{"compound": "BaNiPbSn3", "space_group": "Cmcm, #63", "method": "r2SCAN meta-GGA", "density [g/cm³]": 8.03, "cohesive energy [eV/atom]": 3.57, "states at Fermi level [per eV per atom]": 0.508}
{"compound": "Na2Ta4O11", "space_group": "R-3c, #167", "method": "r2SCAN meta-GGA", "density [g/cm³]": 7.69, "energy above competing phases [meV/atom]": -7, "cohesive energy [eV/atom]": 6.83, "experiment": "density 7.706 g/cm³ (natrotantite, calculated from X-ray cell)"}
{"compound": "Na5H5B6O14", "space_group": "P-1", "method": "r2SCAN meta-GGA", "density [g/cm³]": 2.31, "energy above competing phases [meV/atom]": 54, "cohesive energy [eV/atom]": 5.21}
{"compound": "GaSnO(BO3)", "space_group": "Pnma", "method": "r2SCAN meta-GGA", "density [g/cm³]": 5.16, "energy above competing phases [meV/atom]": -18, "cohesive energy [eV/atom]": 5.47}
{"compound": "Zr2MoC2P", "space_group": "R3m, #160", "method": "r2SCAN meta-GGA", "density [g/cm³]": 6.80, "cohesive energy [eV/atom]": 6.79, "states at Fermi level [per eV per atom]": 0.544}
{"compound": "SrAuAl", "space_group": "Imm2, #44", "method": "r2SCAN meta-GGA", "density [g/cm³]": 7.05, "energy above competing phases [meV/atom]": 40, "cohesive energy [eV/atom]": 3.58, "states at Fermi level [per eV per atom]": 0.50}
{"compound": "Rh2Th3B2N3", "space_group": "I4/mmm, #139", "method": "r2SCAN meta-GGA", "density [g/cm³]": 11.10, "energy above competing phases [meV/atom]": 26, "cohesive energy [eV/atom]": 6.88, "states at Fermi level [per eV per atom]": 0.39}
{"compound": "KSbF4", "space_group": "P4/nmm, #129", "method": "r²SCAN+rVV10", "density [g/cm³]": 3.72, "energy above competing phases [meV/atom]": 304, "cohesive energy [eV/atom]": 3.68}
{"compound": "BS", "space_group": "P42/m, #84", "method": "r²SCAN+rVV10", "density [g/cm³]": 2.74, "energy above competing phases [meV/atom]": 65, "cohesive energy [eV/atom]": 5.11}
{"compound": "Ca2Pt2Ge", "space_group": "Immm, #71", "method": "r2SCAN meta-GGA", "density [g/cm³]": 8.58, "cohesive energy [eV/atom]": 4.88, "states at Fermi level [per eV per atom]": 0.447}
{"compound": "RbCuSe", "space_group": "I41/amd, #141", "method": "r²SCAN+rVV10", "density [g/cm³]": 3.99, "energy above competing phases [meV/atom]": -6, "cohesive energy [eV/atom]": 3.35}
{"compound": "RbBS4", "space_group": "C2/c, #15", "method": "r²SCAN+rVV10", "density [g/cm³]": 2.52, "energy above competing phases [meV/atom]": 33, "cohesive energy [eV/atom]": 3.92}
{"compound": "L21 Au2MnIn", "method": "r2SCAN meta-GGA", "density [g/cm³]": 13.00, "energy above competing phases [meV/atom]": 67, "cohesive energy [eV/atom]": 3.37, "states at Fermi level [per eV per atom]": 0.36}
{"compound": "BaMgSnBi", "space_group": "I4/mmm", "method": "r²SCAN+rVV10", "density [g/cm³]": 6.08, "energy above competing phases [meV/atom]": 104, "cohesive energy [eV/atom]": 3.18, "states at Fermi level [per eV per atom]": 0.30}
{"compound": "CsNaI2F4", "space_group": "C2/c, #15", "method": "r²SCAN+rVV10", "density [g/cm³]": 4.37, "energy above competing phases [meV/atom]": 80, "cohesive energy [eV/atom]": 3.02}
{"compound": "SbAsO4", "space_group": "P21/m, #11", "method": "DFT (PBEsol)", "density [g/cm³]": 4.82}